crystal	space group	case	functional	remark	result
cubic Ge	Fd-3m, #227	interstitial Ni at the intrinsic stacking fault on (111), net charge 0, measured from its minimum-energy position in the bulk	PBEsol on rescaled r2SCAN geometries (VASP)	not checked against measurements	site energy at 0.0 Å from the fault center with 6 Ge neighbors -0.203 eV
free-standing (110) slab of tetragonal (P42/nmc) HfO2 with 2 cation layers	-	(a, b, c) = (3.6, 3.6, 5.2) Å for indexing, 2:1 F-for-O exchange on both faces, 2 O replaced per face per 26 Å² cell	r2SCAN on r2SCAN+rVV10 geometries	not checked against measurements	parent bulk phase energy with the monoclinic (P21/c) bulk set to zero 147.5 meV per cation
aqueous acid–base equilibrium NH4⁺ ⇌ H⁺ + NH3	-	-	DLPNO-CCSD(T)/CBS//B3LYP-D4 plus ωB97M-V/SMD solvation with no outer waters and a literature proton hydration energy	the same calculation in ωB97M-V/SMD missed its lab check; the method's mean absolute error on like measurements is 3.2 log units	pKa (25 °C) 7.8
isolated neutral F–F atom pair	-	lowest electronic state identified	scalar-relativistic r2SCAN	-	E_HOMO at R = 0.7 Å -2.04 eV; E_HOMO at R = 0.8 Å -3.63 eV; E_HOMO at R = 0.9 Å -5.27 eV; E_HOMO at R = 1 Å -6.68 eV; E_HOMO at R = 1.1 Å -7.82 eV; E_HOMO at R = 1.2 Å -8.71 eV
wurtzite AlN co-doped with Mg (16.7% of cation sites) and Hf (16.7% of cation sites)	-	(0001) growth plane, +2% biaxial strain, one quasi-random Al32Mg8Hf8N48 simulation cell, free of domain walls	LDA	not checked against measurements	stiffness coefficient C11 290 GPa; stiffness coefficient C12 133 GPa; stiffness coefficient C13 128 GPa; stiffness coefficient C33 160 GPa; stiffness coefficient C44 110 GPa
gas-phase dissociative ionization e⁻ + TaCl4(OSiMe3) → TaCl3(OSiMe3)⁺ + Cl + 2 e⁻	-	-	ωB97M-V//ωB97X-D3(BJ)	not checked against measurements	thermochemical threshold at 0 K 10.14 eV
vapor-phase conversion of Zn(C2H5)2 and AlI3 into Zn(C2H5)I and Al(C2H5)I2 by exchange of ligands	-	-	ωB97X-D3(BJ)	-	d(Zn–I) of the new bond in the first product 2.42 Å; Zn-I Mayer BO (bond formed, product 1) 1.10; Hirshfeld partial charge on the Zn atom of the first product 0.45 e; distance between the newly bonded Al and C atoms in the second product 1.94 Å; MBO of the newly formed Al–C bond in product 2 1.09; Al Hirshfeld charge (product 2) 0.43 e
conversion of adsorbed Ru(C2H5)Cl(CO)3 and adsorbed hydrogen into adsorbed RuCl(CO)3 and adsorbed C2H6 on Ru(0001)	-	-	harmonic transition-state theory on RPBE//rev-vdW-DF2	-	common logarithm of the rate constant of the back reaction in s⁻¹ per site, at 300 °C and unit coverages -2.1
slab model of the monoclinic Hf0.5Zr0.5O2 (001) surface (P21/c, free-standing, 6 cation layers)	-	alternately stacked Hf and Zr planes, 2 F replacing one O at a coverage of 2 substitution(s) per 27 Å² cell on each face	PBEsol on r2SCAN+rVV10 geometries	not checked against measurements	specific surface energy (mean of both faces, relative to the crystal and free HF and H2O at 0 K) -0.91 J/m²; ΔE vs. bulk m-phase (P21/c) and free HF and H2O at 0 K -251.1 meV per cation; parent bulk phase energy with the monoclinic (P21/c) bulk set to zero 0.1 meV per cation; substitution energy per O replaced with 2 F, relative to the clean slab, with HF as reactant and H2O as by-product (negative if exothermic) -2.098 eV; absolute vacuum-level difference between the two surfaces 0.01 eV
decomposition of adsorbed SiH3Cl to adsorbed SiH2Cl and adsorbed H on silicon-terminated tetragonal MoSi2(112) with 16.9 extra silicon atoms preadsorbed per square nanometer	-	periodic surface cell of 1.24 square nanometres	RPBE//rev-vdW-DF2	the layer has a lower arrangement that the search missed; the surface itself rearranges; counts from the reactant's rearranged layer	energy of the activated complex relative to the reactant in the gas phase 0.67 eV; transition-state energy relative to that on the clean surface, both referenced to the gas phase 0.19 eV
gas-phase reaction RhHBr2 → RhBr + HBr	-	-	r2SCAN-D4//PBE0-D3(BJ)	not checked against measurements; the saddle lies below the separated products; the functionals disagree widely; a ground state's spin is unsure; the program warned about an electronic state; the products need a change of spin	ΔH‡_298K for a single step 130.3 kJ/mol
electron-impact ion-pair formation from gas-phase VCl2 giving VCl⁺ and Cl⁻	-	-	ωB97M-V//ωB97X-D3(BJ)	not checked against measurements	thermochemical threshold at 0 K 8.55 eV
Zn adatom on free-standing monovacancy graphene (one C atom missing)	-	-	r2SCAN+rVV10	this method missed its lab check	Eb at the lowest-energy site, relative to the free atom (positive = bound) 1.60 eV; transition-state energy relative to the isolated atom, for passage through the sheet 0.03 eV; ΔE at the most stable site vs. bulk Zn 0.08 eV; energy relative to bulk Zn at the transition state for passing through 1.71 eV; relative energy of the deepest site (zero: adatom on pristine sheet) -1.46 eV; energy change from an adatom on the pristine sheet to the transition state for crossing the sheet 0.17 eV
Hf0.5Zr0.5O2 with the monoclinic P21/c crystal structure	-	epitaxially strained to the (111) plane of the polar phase at -1% biaxial strain, in its own lowest-energy orientation, single Hf16Zr16O64 SQS	r2SCAN+rVV10	not checked against measurements; the monoclinic phase is strongly distorted	direction-averaged clamped-strain static permittivity 22.5; static permittivity normal to the film at fixed strain, with its long axis at about 55° to the film's normal, its twofold axis at about 55° to the film's normal and the normal within its acute angle 20.8; mean high-frequency relative permittivity 4.71; smallest principal component of the clamped static dielectric tensor 15.7; middle principal static relative permittivity at fixed strain 22.0; largest principal static relative permittivity ε^S 29.9
Si–O bond scission by the HF2⁻ ion in water for the SiH2(OSiH3)–OSiH3 cluster model of hydrogen silsesquioxane (HSQ)	-	3 additional explicit H₂O, etchant at 1 mol L⁻¹, associative reaction path	PBE0-D3(BJ)/SMD//B3LYP-D4	this method missed its lab check; the change with temperature is unreliable	log10 of the reaction rate per bond in 1/s from the Eyring equation at 80 °C with 1 M etchant 3.8
Rb + I system (two neutral atoms in free space)	-	lowest state found, a positive value means I is the positive end of the dipole	scalar-relativistic r2SCAN	-	electric dipole moment at an internuclear distance of 0.3 Å -1.93 D; electric dipole moment at an internuclear distance of 0.35 Å -2.86 D; electric dipole moment at an internuclear distance of 0.4 Å -1.90 D; electric dipole moment at an internuclear distance of 0.45 Å 1.04 D; electric dipole moment at an internuclear distance of 0.5 Å -2.20 D; electric dipole moment at an internuclear distance of 0.6 Å -2.19 D
hexagonal NV	P-6m2, #187	Ru diffusion by exchange with a vacancy, on the V sublattice, in a pair with one V vacancy	r2SCAN	this method missed its lab check	activation energy for diffusion with a frozen-in vacancy concentration 2.30 eV
NF3/anatase TiO2(101) adsorption system with a bare substrate	-	molecular adsorption, coverage 0.86 nm⁻²	ωB97M-V//r2SCAN+rVV10	not checked against measurements; at best metastable, as a reacted form is lower in r2SCAN+rVV10	energy of adsorption, negative when adsorption is favorable -0.43 eV
alpha-cristobalite SiO2 (101) surface carrying 4.9 × 10¹⁴ NH2/cm²	-	band of the N-H stretch of NH bonded to Hf and Si (one mode per cell) at the reacting site after the step N-H* + HfCl4 → N-HfCl3* + HCl, slab model with a cell area of 1.6 nm²	HSE06-D3(BJ)	one of several forms of this termination; the product may have lower forms	mean length of the bonds involved in the stretch 1.023 Å
Ca-substituted polar orthorhombic ZrO2 with Ca on 3.12% of cation sites and 1.56% of the O sites vacant to compensate it	-	(111) film, -1% biaxial strain, Zr31CaO63 SQS cell, homogeneous polarization switching via the tetragonal phase	r2SCAN+rVV10	this method missed its lab check; real films switch at far lower fields	forward intrinsic coercive field (maximum-slope estimate from the switching path) 7.8 MV/cm; homogeneous-switching coercive field from the path's steepest slope, backward 6.0 MV/cm
InGaZnO4 (R3m) with Sb on 6.25% of the Zn sites (7.7×10²⁰ cm⁻³)	-	crystal with Ga and Zn in separate layers, periodic array of neutral dopants, at the undoped r2SCAN lattice, site symmetry m, no spin-orbit coupling	r2SCAN	not checked against measurements	theoretical average energy of the dopant-induced band in the gap above Ev 1.28 eV; theoretical E_min − E_VBM for the impurity band in the gap 1.05 eV; theoretical highest energy of the in-gap dopant band relative to the VB edge 1.33 eV; filling fraction of the dopant-induced band in the gap 100 %; Sb-projected weight of the in-gap impurity band 28 %; percentage of the dopant-induced band in the gap residing on the atoms next to antimony 47 %
aqueous cleavage of the Si-H bond of Si(SiH3)3-H (a cluster model of silicon) by HF with HCl	-	explicit solvation by 3 extra waters, 1 molar etchant in preassociated form, direct channel, not via an adduct	ωB97M-V/C-PCM//B3LYP-D4	this method missed its lab check; the change with temperature is unreliable	log10 of the Eyring rate constant per bond (s⁻¹) at 80 °C and 1 M preassociated etchant -4.3
amorphous In-Ga-Zn-O (In:Ga:Zn = 2:1:1)	-	O atom (bonded to 1 In and 2 Ga at 1.83 to 2.12 Å), sample 2, generated by quenching, no defect introduced	r2SCAN with semicore states	such values missed their lab check; a learned potential made the glass	¹⁷O NMR quadrupolar coupling parameter C_Q 3.88 MHz
face-centered cubic Pt	-	diffusion of interstitial B, path: the lowest for long-range travel	PBEsol	-	diffusion barrier 1.34 eV
Ge(001)-(2×1):H	-	neutral Sb atom on Ge's site, 1.28 nm² simulation cell	HSE06-D3(BJ)//r2SCAN+rVV10	r2SCAN+rVV10 missed its lab check	segregation energy from layer 9 to the surface layer, negative if favorable 0.16 eV; E_seg(9→2), negative = favourable -0.14 eV; energy change on moving the atom from the ninth to the third layer, between dimer rows -0.15 eV; E(layer 3, under a dimer row) − E(layer 9) -0.08 eV; E_seg(9→4), inter-row site, negative = favourable -0.16 eV; segregation energy from the ninth to the fourth atomic layer (under a dimer row), negative if favourable -0.02 eV
fourth intermediate in the aqueous cleavage of the Si-N bond of SiF3-NH2 (a cluster model of silicon nitride) by OH⁻	-	3 further explicit waters, etchant at 1 mol/L, associative path; at this point: adduct	ωB97M-V/SMD//B3LYP-D4	-	WBI of the Si–N bond to the leaving group 0.40; IAO net charge q(Si) of the central atom 1.97 e; IAO-derived partial atomic charge on the N being displaced -0.77 e; Wiberg bond order of the new Si–O bond 0.91
CHC(CH)OH adsorbed on Ni(111)	-	-	rev-vdW-DF2	-	shortest C–Ni bond length between adsorbate and surface 1.89 Å; d(C–H) in the adsorbate 1.11 Å; r(C–C) within the adsorbate 1.43 Å; d(C–O) in the adsorbate 1.36 Å; d(O–H) in the adsorbate 0.98 Å
Cl–H bond breaking in HCl* to yield Cl* and H* on Si-terminated PtSi(011) (crystal axes b < a < c)	-	-	harmonic transition-state theory on RPBE//rev-vdW-DF2	-	log10 of the forward rate constant in s⁻¹ at 200 °C 10.6; log10 of the forward rate constant in s⁻¹ at 300 °C 10.8; log10 of the forward rate constant in s⁻¹ at 400 °C 10.9; common logarithm of the rate constant of the back reaction in s⁻¹ per site, at 300 °C and unit coverages -4.6; log10 of the reactive sticking probability at 300 °C -3.9
gas-phase dissociative electron attachment e⁻ + Ru(EtCp)Et → RuEt + EtCp⁻	-	-	PBE0-D3(BJ)//ωB97X-D3(BJ)	not checked against measurements; a species has a lower, rearranged form	thermochemical threshold at 0 K 2.47 eV
tetragonal Pt2Si	I4/mmm, #139	stretched along [110], otherwise unconstrained	r2SCAN	-	length of the most stretched Pt–Pt bond at 0% tensile strain 2.788 Å; length of the most stretched Pt–Pt bond at 1% tensile strain 2.816 Å; length of the most stretched Pt–Pt bond at 1.75% tensile strain 2.837 Å; length of the most stretched Pt–Pt bond at 2.1% tensile strain 2.848 Å
reaction Ti(N(CH3)2)2(Cp)* → Ti(N(CH3)2)(Cp)* + N(CH3)2* on Al-terminated γ-TiAl(110)	-	-	rev-vdW-DF2	the program warned about an electronic state	titanium-nitrogen distance in the activated complex (bond being broken) 3.83 Å; transition-state imaginary-mode wavenumber with immobile slab atoms, sign dropped 76 cm⁻¹; net Bader charge of the adsorbate at the transition state -0.97 e; ZPE difference between transition state and initial state -0.06 eV
a random bcc W0.833Ti0.167 alloy	-	-	r2SCAN	-	lattice constant a 3.165 Å; average Ti-Ti nearest-neighbor distance 2.769 Å; ⟨d(Ti-W)⟩ 2.749 Å; average W-W nearest-neighbor distance 2.736 Å